First-principles data

[rev-vdW-DF2] Ru(CH3)(CO)2* dissociation into Ru(CO)2* and CH3* on Ru(0001): Ru-C distance in the transition state (breaking bond) = 2.17 Å, magnitude of the transition state's imaginary frequency (rigid slab) = 146 cm-1, net Bader charge on the adsorbate in the transition state = -0.93 e, zero-point correction to the forward barrier = -0.02 eV